Within r2SCAN+rVV10, a full inhibitor layer of butanethiol (bound by BuSH + OH* → C4H9S* + H2O) on hydroxylated rutile SnO2(110), with 4.7 terminal OH and 4.7 bridging OH per nm² (1.29 nm² supercell, coverage of 3.1 molecules/nm²) (remark: this layer may not form) is found to have an average S-Sn bond length to the surface of 2.48 angstrom, a mean net Bader charge of the largest adsorbed fragment per molecule of -0.42 e and a change in the cell's dipole moment from the uninhibited surface (positive if its positive end points outward) of 0.38 e Å.